DFT results

Compound; System; Method; Remark; F dissociation energy to interstitial F 7.0 Å into a-InGaZnO4, EF at the VBM of a-InGaZnO4 [eV]; Binding energy of F relative to interstitial F at 7.0 Å into the amorphous InGaZnO4, positive for bound, EF at the a-InGaZnO4 midgap [eV]; Binding energy of F relative to interstitial F at 7.0 Å into the amorphous InGaZnO4, positive for bound, EF at the a-InGaZnO4 CBM [eV]
C_O+F near the a-SiO2/a-InGaZnO4 interface (model 2); 2.0 Å into the amorphous InGaZnO4 from interface 1; r2SCAN meta-GGA; "one site in one model; includes a wider rearrangement of the stack; an unsure charge correction; not checked against measurements"; -0.23; 0.32; 0.32